r²SCAN+rVV10 predicts that the monoclinic SbSe2 (31-2) surface (space group C2/m, #12) (Se termination above Se, Se and SbSe, from the bulk band edges) has an ionization energy of 5.03 eV.